thortveitite-type Mn₂As₂O₇, (110) surface, t_film = 15.7 Å by BLYP+U (remark: not the ground state) -> largest on-site spin moment 4.649 μ_B
CaV₂O₅ (space group P2₁/m, monoclinic) by PBEsol+SOC -> largest on-site spin moment 0.912 μ_B, maximum absolute local orbital moment 0.018 μ_B
α-GeTe (space group R3m), Ti substituting for Ge, 1 in 16 by r²SCAN (remark: doubtful) -> largest on-site spin moment 1.647 μ_B
BaOsF₆ (space group R-3, rhombohedral) by r²SCAN -> largest on-site spin moment 1.214 μ_B